Calculated properties

non-crystalline InGaZnO$_4$, O atom (bonded to 2 Ga and 1 Zn; 2.96 Å from the defect) at interstitial H (charge -1; as a hydroxyl; nearest metals Zn at 2.4 Å, Zn at 2.5 Å, Zn at 2.6 Å, In at 2.6 Å and Ga at 2.8 Å) by r2SCAN (remark: not checked against measurements; a learned potential made the glass; it may ionize in a larger cell; metals trap two of the electrons, and in HSE06 such forms are almost never as stable as charge +1; without the cell's charged background, about 0.2 eV higher per unit of positive charge; with the core hole its sign may differ) → initial-state O 1s binding-energy shift (relative to its element's mean in the defect-free film) -0.49 eV, initial-state O 1s binding-energy shift (relative to the same atom without the defect) 0.07 eV